First-principles data

## non-crystalline HfO2 on top of a single WS2 monolayer, Hf atom (bonded to 5 O at 1.97 to 2.11 Å; 3.2 Å from the defect's centre; 2.1 Å into the amorphous HfO2 from the interface) at an O dangling bond (backed by one Hf) (charge +1; 2.5 Å into the amorphous HfO2 from the interface) in a stack
PBEsol ΔSCF on HSE06+D3(BJ) geometries results
remark: atoms' shifts narrowly missed their lab check; one small model of the interface; atoms move off their sites; the frozen core made Hf's shifts 21% too large in test molecules
ΔEB(Hf 4f) referenced to the average line position inside the a-HfO2 layer without the defect: -0.11 eV
initial-state contribution to the Hf 4f core-level shift relative to the mean line position inside defect-free amorphous HfO2: -0.11 eV
Hf 4f final-state shift, referenced to the mean peak position in the interior of the pristine amorphous HfO2: 0.00 eV

## Si(100)-(2×1)-H phase with all dimers doubly occupied as H–Si–Si–H, band of the bend of SiH bonded to three Si (2 modes per cell) at the reacting site after the step Si-H* + HfI4 → Si-HfI3* + HI, slab model with a cell area of 1.2 nm²
r2SCAN+rVV10 results
remark: not checked against measurements; the product may have lower forms
absolute IR intensity A per cell (E-field perpendicular to the surface): 0.3 km/mol

## Pd(111)/wz-Ga0.67Sc0.33N(0001)/Pd(111) heterostructure under short-circuit conditions, 8 cation layers, chemically ordered alloy with zigzag chains of the minority cation, face-centered cubic Pd strained to fit the film, sharp single-domain model, interface from which the polarization points away
r2SCAN+rVV10 results
remark: not checked against measurements
interface distance d from the film's terminal cations to the electrode's first atomic layer: 2.59 Å
buckling of the interfacial electrode plane: 0.32 Å
Bader charge per unit area of the electrode half nearer the interface: 1.35 e/nm²
mean N Bader charge (outermost N sites of the film): -1.44 e
furthest extent of the film's nitrogen beyond its last cation layer towards the electrode: 0.59 Å

## CaF2 (Fm-3m), interstitial Ni, in the lowest form on its migration path
PBEsol results
remark: a rival form or path lies close; not checked against measurements
ΔV_rel (q = +2, EF = EV): 19.3 Å³
V_rel (q = +2, EF = CBM): 40.9 Å³

## β-Si3N4(0001) with 6.0 NH2 and 6.0 NH per nm², N atom (in Cl3H3N2W; bonded to 2 H and N; accepting an H bond from N, donating an H bond to Cl) of the adsorbed product of the step N-WCl4* + N2H4 → N-WCl3(NHNH2)* + HCl (earlier: WCl5 binds at N-H and loses Cl as HCl), coverage 0.67 per nm²
r2SCAN on r2SCAN+rVV10 geometries results
remark: the product may have lower forms
ground-state Bader charge of N: -0.80 e
Bader charge on N in the core-hole state, including the charge of the hole: -0.94 e
increase in the adsorbate's Bader electron population with the core hole (an overestimate of the charge transfer): 0.20

## bare bixbyite In2O3(111), etch step ClF3(g) → ClF2 (on 1 In and 1 O) + F (on 2 In) (ClF3 breaking its Cl-F bond), 1.78 nm² cell
r2SCAN+rVV10 results
outward supercell dipole with surface-bound products minus that of the starting surface: -0.09 e Å

## cubic Zn4SeS3 (P-43m), interstitial Mn (Mn_{i}), ordered structure, atoms exchanged with the bulk elements
rev-vdW-DF2 with HSE06 band edges results
remark: a lower state may be missing; not checked against measurements
ΔHf (EF = E_VBM + Eg/2): 2.00 eV
equilibrium charge state for a mid-gap Fermi level: 2 e

## bulk GaF3 (R-3c), etch reaction GaF3(s) + CF3COOH(g) → GaF2(CF3COO)(g) + HF(g)
r2SCAN+rVV10 results
overall reaction energy per atom removed: 2.58 eV

## the reaction CH3OH* → CH3* + OH* on Al/Cu-terminated η2-CuAl(001) (axes b < c < a)
r2SCAN+rVV10//rev-vdW-DF2 results
remark: not checked against measurements
reaction energy with each species adsorbed separately: -1.59 eV

## pristine Pt(111), Cl atom (in Cl3MoO; bonded to Mo) of the adsorbed product of the step MoOCl4 → MoOCl3* + Cl*, surface coverage 0.94 nm⁻²
r2SCAN on r2SCAN+rVV10 geometries results
remark: the program warned about the relaxation's electronic state; the product may have lower forms; a charge-transfer final state, so the main line may lie higher
Bader charge on Cl in the core-hole state, including the charge of the hole: 0.04 e
increase in the adsorbate's Bader electron population with the core hole (an overestimate of the charge transfer): 0.82

## amorphous Zn2SiO4, reaction Zn-O + HCl → Zn-Cl + H-O of one molecule with one Zn-O bond, at one 1.87 Å bond picked as typical, with the attacked Zn bonded to 4 O, and the leaving O to 1 Si and 2 Zn at angles of 111° and 127° to the bond
r2SCAN on r2SCAN+rVV10 geometries results
remark: the same calculation in r2SCAN+rVV10 missed its lab check on reaction energies; a learned potential made the glass; other bonds change too; the search is unsure in glasses with a metal; the molecule falls apart with no barrier; the attacked bond doesn't fully break; includes a lasting rearrangement of the glass
product-state energy with the free molecule plus empty glass as the zero of energy (negative = more stable): 0.31 eV

## OH-terminated α-cristobalite SiO2(101) (4.9 single silanols/nm²), etch step (*CH2)SiF2(CH3) + HF(g) + H2O(g) → *CH3 + H2O(g) + SiF3(CH3)(g) (HF breaking the last Si-C back bond, with H2O as the proton's relay), in-plane supercell area: 1.63 nm2
ωB97M-V//r2SCAN+rVV10 results
remark: not checked against measurements
co-adsorption energy of both molecules before reaction (negative if bound): -1.17 eV
reaction energy from the separated reactants to the separated products: -1.15 eV
final-state energy before desorption, relative to the separated reactants: -2.13 eV
combined desorption energy of the two gas-phase products: 0.98 eV

## amorphous GaZnO_x (Ga/Zn = 2/1), Zn atom (neighbours O at 1.96, 2.00 and 2.14 Å; H at 1.63 Å; nearest metal Ga at 2.86 Å; 1.63 Å from the defect) at an O vacancy holding one H (charge +1; as H on metal; the missing O was bonded to 2 Ga and 2 Zn; nearest metals Zn at 1.9 Å, Ga at 1.9 Å, Zn at 2.4 Å, Ga at 2.4 Å and Zn at 3.4 Å)
LAK on r2SCAN geometries results
remark: such values missed their lab check; a learned potential made the glass
⁶⁷Zn quadrupolar coupling constant C_Q: 24.5 MHz
η (EFG): 0.35

## subsurface interstitial B under the Al/Ru-terminated RuAl(110) surface, 1.3 B atoms/nm², most stable site 2.15 to 4.3 Å deep
rev-vdW-DF2 results
remark: this method missed its lab check on pure metals
incorporation energy of B with μ_B = E(BH3) − 3/2 E(H2) (gas-phase molecules, negative when exothermic): -0.33 eV
ΔE relative to on-surface B: 1.00 eV

## bond scission in Ir(CH2CHCH2)3* to give Ir(CH2CHCH2)2* and CH2CHCH2* on Ir(111) with a pre-existing NH adlayer of density 5.6 nm⁻², periodic surface cell of 1.61 square nanometres
RPBE//rev-vdW-DF2 results
remark: the layer has a lower arrangement that the search missed; the search may have missed a lower arrangement of the layer; no saddle, and the path may rise further; the reactant is unbound in this method, so this means little
forward barrier on the proposed reaction coordinate, measured from the adsorbed reactant: 1.35 eV

## amorphous indium gallium zinc oxide with an atomic ratio of In:Ga:Zn = 5:1:6, O atom (neighbours Zn at 1.94 Å (which has 4 O), Zn at 2.08 Å (5 O), In at 2.12 Å (6 O)), quenched sample no. 7, free of defects, convolved with a 1 eV broadening function, energies calibrated on the observed peak of ZnO
r2SCAN with a full core hole results
remark: not checked against measurements; a learned potential made the glass
absolute height of the 1st of 4 peaks in the oxygen K-edge absorption spectrum: 1.21 Mb
O K-edge XAS peak cross-section (peak 2 of 4): 0.68 Mb
σ_abs at the 3rd of 4 O K-edge peaks: 0.62 Mb
O K-edge XAS intensity at the top of peak 4 of 4 (as a cross section): 0.40 Mb

## V_O near the interface of SiO2 on Si0.5Ge0.5(001), Si0.5Ge0.5 lattice-matched in plane to Si, 5.7 Å into the amorphous SiO2 from interface 1, total charge 0, reaction: Si-Si + HF → Si-F + H-Si
HSE06 results
remark: one path at one site in one model; the reactants have a lower arrangement; not checked against measurements
activation barrier in the forward direction: 1.31 eV
energy of reaction (final minus initial state): -2.55 eV

## TS for inward diffusion of S at Ru(10-10), 1.4 S atoms/nm², between the most stable surface site and the most stable site 2.15–4.3 Å below the surface
rev-vdW-DF2 results
remark: the saddle leads to a state with a displaced host atom
Δr_max (host atoms): 0.96 Å
host-lattice strain energy: 4.14 eV

## amorphous indium gallium zinc oxide with an atomic ratio of In:Ga:Zn = 2:3:1, Ga atom (bonded to 5 O; 3.80 Å from the defect) at an O vacancy (charge +2; the missing O was bonded to 4 In; nearest metals In at 2.2 Å, In at 2.4 Å, In at 2.6 Å, Ga at 2.7 Å and In at 2.8 Å)
r²SCAN results
remark: not checked against measurements; a learned potential made the glass; without the cell's charged background, about 0.2 eV higher per unit of positive charge; with the core hole its sign may differ
initial-state chemical shift of the Ga 1s binding energy from its mean in the defect-free film: -0.45 eV
defect-induced initial-state shift in the Ga 1s binding energy of the same atom: 0.17 eV

## o-HfO2 (Pca2_1), Y–Y complex (Y_{Hf}–Y_{Hf}), charge -1, spin 1/2, about C1 symmetry, nucleus: Hf with 7 O at 2.05 to 2.21 Å, 2.12 Å from the atom with the most spin
PBEsol on HSE06 geometries results
remark: this charge is never the stable one; the electron may be partly the host's own
net unpaired spin inside the atomic Voronoi polyhedron: -0.009 electrons

## Si2H6* → 2 SiH3* at the Si-terminated tetragonal MoSi2(112) surface covered beforehand by 5.6 I per square nanometre, periodic surface cell of 1.24 square nanometres
r2SCAN+rVV10//rev-vdW-DF2 results
remark: the same calculation in rev-vdW-DF2 missed its lab check on clean surfaces' barriers; the surface itself rearranges; the barrier may be far too high, as the path may not begin at the reactant's lowest pose; the layer rearranges into a higher form than its reference, and a lower one may exist; the search may have missed a lower arrangement of the layer
forward barrier Ea,fwd, referenced to the adsorbed reactant: 1.82 eV
activation energy of the reverse reaction from the separately adsorbed products: 1.85 eV

## orthorhombic HfSi2 (Cmcm), isolated [100] nanowire with a diameter of 1.3 nm, made, wire stoichiometry Hf10Si20, 30 atoms in the 1D unit cell, temperature 300 K, axial current flow
r²SCAN results
remark: not checked against measurements; partly reconstructed from the ideal cut
ballistic conductance: 4.08 G₀
area-specific ballistic conductance G_bal/A: 0.238 ×10¹⁵ S/m²
per-area ballistic conductance ratio (G/A)/(G/A)_bulk: 0.652
conductivity ratio σ/σ_bulk assuming equal, constant relaxation times: 0.245

## decomposition of Si3H8* to SiH3SiH2SiH2* + H* over silicon-terminated TaSi2(10-12) with preadsorbed iodine (6.5 atoms/nm²), periodic surface cell of 1.53 square nanometres
r2SCAN+rVV10//rev-vdW-DF2 results
remark: the same calculation in rev-vdW-DF2 missed its lab check on clean surfaces' barriers; the surface itself rearranges; an adsorbed state may be short-lived; it may split as it lands; the search may have missed a lower arrangement of the layer; the barrier may be far too high, as the top wasn't joined to the reactant; no saddle, as the path falls straight to the products; further bonds break past the saddle
forward barrier on the proposed reaction coordinate, measured from the adsorbed reactant: 1.94 eV

## wurtzite ZnO (P63mc), Na on Zn's site next to Na on Zn's site, in its lowest form at each charge
DD-r2SCAN results
remark: the pair may not be bound; not checked against measurements
charge-state transition level (-/2-) referenced to the VBM: 1.58 eV
linear pressure coefficient of ε(-1/-2) − E_VBM: -11 meV/GPa
pressure coefficient of EC − ε(-1/-2): 26 meV/GPa

## a-InGaZnO4 cooled at a rate of 270 × 10¹² K/s, 10 non-hydroxyl O atoms (those within 4 Å of the defect) at interstitial H (charge -1; as a hydroxyl; nearest metals In at 2.4 Å, In at 2.6 Å, Zn at 2.6 Å, Zn at 2.8 Å and Ga at 2.9 Å)
r²SCAN results
remark: not checked against measurements; a learned potential made the glass; it may ionize in a larger cell; metals trap two of the electrons, and in HSE06 such forms are almost never as stable as charge +1; includes a lasting rearrangement of the glass; without the cell's charged background, about 0.2 eV higher per unit of positive charge
mean initial-state ΔEB(O 1s) relative to the same atoms with no defect: -0.01 eV

## tetragonal P42/nmc ZrO2 with Ca substituting 6.25% of the cation sites and charge-compensating vacancies on 3.12% of the O sites, lattice-matched to the polar phase's (001) plane under 0% biaxial strain, own minimum-energy orientation, cation disorder from a single Zr30Ca2O62 SQS
PBEsol results
remark: the same calculation in r2SCAN+rVV10 missed its lab check; the tetragonal cell is distorted, and is tetragonal only on average
direction-averaged clamped-strain static permittivity: 33.5
out-of-plane static dielectric constant at fixed strain, with the fourfold axis along the film normal: 30.8
lowest principal static dielectric constant at constant strain: 28.7
intermediate principal static κ at fixed strain: 32.1
largest principal static relative permittivity ε^S: 39.7

## H-Ge(100) surface (2×1, 1 H on each dimer atom), etch step (*Ge)2(*GeH)GeH + N2O(g) → (*Ge)2GeH-O-*GeH + N2(g) (N2O inserting O into the Ge-Ge dimer bond), lateral cell size: 1.28 nm²
r2SCAN+rVV10 results
remark: its k-points omit Γ, so the gap may be too wide
lowest unoccupied energy level of the slab relative to vacuum after the reaction step and removal of any gaseous product: -3.56 eV

## gaseous PCl2(hmds), name: (bis(trimethylsilyl)amino)dichlorophosphine
B2GP-PLYP-D3(BJ)//ωB97X-D3(BJ) results
remark: not checked against measurements
vertical ionization potential: 8.99 eV
IP_ad: 8.09 eV
electron affinity (adiabatic): 1.15 eV
vertical electron detachment energy of the anion: 3.37 eV

## ZrO2:In (Pca2₁, 6.25% cation-site substitution, 1.56% of O sites vacant for charge balance), (001)-oriented film at -2% epitaxial strain, biaxial, one Zr30In2O63 special quasirandom structure, uniform switching through the Pbcm phase, oxygen ions passing through the cation planes
r2SCAN+rVV10 results
volume per cation at the transition state: 32.97 Å³
theoretical Eg (at the transition state): 3.68 eV

## otherwise H-saturated 3C-SiC(001)-2×1 slab, reaction Al(CH3)3(g) → Al(CH3)2* + CH3* (dissociative adsorption) at the two atoms of one dimer (bare Si and bare Si), 1.52 nm² simulation cell
r2SCAN+rVV10 results
remark: not checked against measurements
adsorption energy before reaction (negative if bound): -1.22 eV
reaction energy from separated reactants to product: -3.38 eV

## pristine Ta(110), Si atom (bonded to 4 Ta of the surface) of reacted Si2Cl6 (split into ClSi (on Ta), 5 × Cl (on Ta) and Si (on Ta)), surface coverage 0.81 nm⁻²
r2SCAN on r2SCAN+rVV10 geometries results
remark: other products may be lower
ground-state Bader charge of Si: -0.61 e
Bader charge on Si in the core-hole state, including the charge of the hole: -1.02 e
increase in the adsorbate's Bader electron population with the core hole (an overestimate of the charge transfer): 1.35

## amorphous InGaO_x (In/Ga = 1/5), O atom (bonded to 1 In and 2 Ga; 2.90 Å from the defect) at an O vacancy holding one H (charge -1; as H on metal; the missing O was bonded to 1 In and 2 Ga; nearest metals Ga at 1.4 Å, Ga at 1.6 Å, In at 2.4 Å, Ga at 2.8 Å and Ga at 3.4 Å)
r²SCAN results
remark: such values missed their lab check; a learned potential made the glass; metals trap two of the electrons, and in HSE06 such forms are almost never as stable as charge +1
¹⁷O C_Q: 5.97 MHz
η (EFG): 0.74